Computed values

BaAu2InS4 [I222] | GGA-PBEsol | Debye temperature from elastic constants 162.7 K
ordered AlAs0.8Sb0.2 [I-4m2] | GGA-PBEsol | Debye temperature from elastic constants 354.8 K
Al2GaZr [I4/mmm] | LDA | Debye temperature from elastic constants 519.9 K
Ti2TaSb [P4/mmm] | GGA-PBEsol | Debye temperature from elastic constants 372.7 K
La2SbTe [R-3m] | GGA-PBEsol | Debye temperature from elastic constants 221.8 K
SnMgCl6 [R-3] | GGA-PBEsol | Debye temperature from elastic constants 278.8 K
ordered Na0.5Li0.5SnCl3 [R3] | GGA-PBEsol | Debye temperature from elastic constants 142.9 K
NaGeP [R3m] | GGA-PBEsol | Debye temperature from elastic constants 344.7 K
RaAs2O6 [P-31m] | GGA-PBEsol | Debye temperature from elastic constants 406.1 K
CuRh2Al4 [Cmmm] | GGA-PBEsol | Debye temperature from elastic constants 468.4 K
ordered Mg0.25Zn0.75Te0.75Se0.25 [Amm2] | SevenNet-l3i5 (machine-learned potential) | Debye temperature from elastic constants 208.9 K
La2AsS [P4/mmm] | HSE06 | Debye temperature from elastic constants 309.7 K
In2ZnCu2Se5 [Cm] | SevenNet-0 (machine-learned potential) | Debye temperature from elastic constants 195.5 K
LaKSTe [R3m] | GGA-PBEsol | Debye temperature from elastic constants 218.2 K
LaTaO4 [Cmc21] | GGA-PBEsol | Debye temperature from elastic constants 416.4 K
AlZr2SiGe [Imm2] | GGA-PBEsol | Debye temperature from elastic constants 465.5 K